First-principles data

YHf$_{2}$ (space group R-3m) / PBEsol / N(E) within ~0.2 eV of E$_{F}$ 1.219 states/eV per atom / mean Fermi speed 2.869 10⁵ m/s / polycrystalline shear modulus in the Voigt-Reuss-Hill approximation 38.65 GPa / Hill-averaged Young's modulus 99.22 GPa / C$_{11}$ 129.2 GPa / C$_{12}$ 58.60 GPa
Si$_{7}$C (space group Amm2), biaxially strained by -2% in the (010) plane / HSE06 / N(E) within ~0.2 eV of E$_{F}$ 0.053 states/eV per atom
Zr2Mo3Al (space group R-3m) / PBEsol / N(E) within ~0.2 eV of E$_{F}$ 0.863 states/eV per atom / polycrystalline shear modulus in the Voigt-Reuss-Hill approximation 65.59 GPa / Hill-averaged Young's modulus 175.1 GPa / C$_{11}$ 286.2 GPa / C$_{12}$ 169.1 GPa / C$_{13}$ 98.70 GPa
Hf$_{2}$TiAg (space group P4/mmm) / PBEsol / N(E) within ~0.2 eV of E$_{F}$ 0.895 states/eV per atom / mean Fermi speed 2.662 10⁵ m/s / polycrystalline shear modulus in the Voigt-Reuss-Hill approximation 51.08 GPa / Hill-averaged Young's modulus 134.4 GPa / C$_{11}$ 195.0 GPa / C$_{12}$ 56.57 GPa
Sc$_{4}$CN (space group P2/m) / HSE06 / N(E) within ~0.2 eV of E$_{F}$ 0.507 states/eV per atom
Ti$_{2}$AuAgAl$_{2}$ (space group P-6m2) / PBEsol+SOC / N(E) within ~0.2 eV of E$_{F}$ 0.920 states/eV per atom
Pb3HgTe4 (space group P4/mmm) / mBEEF / N(E) within ~0.2 eV of E$_{F}$ 0.373 states/eV per atom
TaNbMo2 (space group Pm) / r²SCAN / N(E) within ~0.2 eV of E$_{F}$ 0.661 states/eV per atom / mean Fermi speed 6.043 10⁵ m/s / unscreened plasma energy averaged over polarisation directions 7.454 eV / mean ρ$_{0}$ × λ over crystal directions 7.055 10⁻¹⁶ Ω m²
LaZn$_{3}$ (space group P6$_{3}$/mmc) / mBEEF / N(E) within ~0.2 eV of E$_{F}$ 0.725 states/eV per atom
IrPdCuAl (space group F-43m), -0.5% axial strain in the [110] direction / r²SCAN / N(E) within ~0.2 eV of E$_{F}$ 0.354 states/eV per atom / mean Fermi speed 5.749 10⁵ m/s / strain energy 0.218 meV/atom / uniaxial stress (tension positive) -1.078 GPa
NbCo$_{2}$Cu (space group Fm-3m), +1.5% (001) biaxial strain, out-of-plane dimension fixed / HSE06 / N(E) within ~0.2 eV of E$_{F}$ 0.169 states/eV per atom / mean Fermi speed 3.683 10⁵ m/s / strain energy 8.095 meV/atom / average in-plane normal stress (+ tensile, − compressive) 6.853 GPa
ScZrAu$_{6}$ (space group P4/mmm) / optB86b-vdW / N(E) within ~0.2 eV of E$_{F}$ 0.898 states/eV per atom
NbCuSn (space group P6$_{3}$/mmc) / HSE06 / N(E) within ~0.2 eV of E$_{F}$ 0.690 states/eV per atom
Pd$_{5}$Ge (space group R32), lattice parameters set to Pd$_{5}$Sn values / SCAN+rVV10 / N(E) within ~0.2 eV of E$_{F}$ 0.772 states/eV per atom
Nb$_{5}$Cr (space group Cmmm) / r²SCAN+rVV10 / N(E) within ~0.2 eV of E$_{F}$ 1.205 states/eV per atom
SnPbGe$_{4}$ (space group Imm2) / MGGAC / N(E) within ~0.2 eV of E$_{F}$ 0.074 states/eV per atom